First-principles data

[hybrid DFT (HSE06)] MoMnFeAl (space group F-43m) (remark: doubtful: it includes the strain energy of another functional's geometry): formation energy from the elements = 0.42 eV per atom
[DFT (PBEsol)] Ti3MoCo2SiGe2 (space group Pm): formation energy from the elements = -0.67 eV per atom
[vdW-DF-cx] NaOsO3 (space group Pnma) (remark: doubtful: it includes the strain energy of another functional's geometry): formation energy from the elements = -1.42 eV per atom
[WC] Zr2SiGeO8 (space group I-4m2) (remark: doubtful: it includes the strain energy of another functional's geometry): formation energy from the elements = -2.91 eV per atom
[hybrid DFT (HSE06)] Mg3Y3Pd2Au (space group P-62m) (remark: doubtful: it includes the strain energy of another functional's geometry): formation energy from the elements = -0.75 eV per atom
[DFT (r2SCAN)] TaFeIr6 (space group Pmma) (remark: not the ground state): formation energy from the elements = -0.41 eV per atom
[MACE-MPA-0 (machine-learned potential)] RhCo3 (space group P63/mmc): formation energy from the elements = 0.02 eV per atom
[DFT (r2SCAN)] Sc4C2F3 (space group P-3m1), sheet, 1 layer (remark: doubtful: it includes the strain energy of another functional's geometry): formation energy from the elements = -2.34 eV per atom
[DFT-LDA] RbCdBiBr2Cl4 (space group C2): formation energy from the elements = -1.37 eV per atom
[optB88-vdW] MgLaPd2 (space group R-3m) (remark: doubtful: it includes the strain energy of another functional's geometry): formation energy from the elements = -0.80 eV per atom
[PET-OMat-S (machine-learned potential)] CrFe5Ni6 (space group C2/m): formation energy from the elements = -0.04 eV per atom
[PET-OMAD-S (machine-learned potential)] BaIr2Sn2 (space group I4/mmm): formation energy from the elements = -0.37 eV per atom